Simulation summary

* Ti3W4C7 in R3: DFT-r2SCAN density 11.19 g/cm^3, energy relative to the most stable decomposition products 153 meV/atom, cohesive energy 7.48 eV per atom, electronic DOS g(EF) 0.36 per eV per atom